Computed values

* α-cristobalite SiO2(101) with 4.9 NH2 per nm², band of the rock of NH2 bonded to Si (mixed with the motion of the slab's own bonds; 3 modes per cell) at the reacting site before the step N-H* + Hf(NEtMe)4 → N-Hf(NEtMe)3* + HNEtMe, 1.6 nm² cell: r2SCAN+rVV10 (remark: such values missed their lab check in r2SCAN+rVV10; one of several forms of this termination) intensity-weighted band center in the harmonic approximation 917 cm^-1, harmonic band position after H → D exchange 764 cm^-1